Computed values

Y5Pd2Bi [I4/mcm, #140] / r²SCAN / signed spin polarisation of the current (majority +, minority −) 0.00 % / lowest Drude plasma frequency in any crystal direction 1.82 eV / ωp (maximum over directions) 1.92 eV / resistivity scaling figure of merit ρ0 × λ 34.6 10⁻¹⁶ Ω m² / ρ0λ along the optimal transport axis 32.4 10⁻¹⁶ Ω m² / resistivity scaling figure of merit ρ0 × λ (worst axis) 35.9 10⁻¹⁶ Ω m²
body-centered tetragonal BN, carriers: holes / PBEsol, with HSE06's band energies / acoustic-phonon share of the inverse hole mobility 1/μh (nearest 5%) 35 % / density of states effective mass m*d of holes from HSE06 bands 1.94 m_e
Sc3B5C [P-62m, #189] / r²SCAN / shear modulus 216 GPa / Young's modulus 482 GPa
CuHg2GaTe4 [Pmn21], (010) surface / r²SCAN+rVV10 / E_surf 0.27 J m-2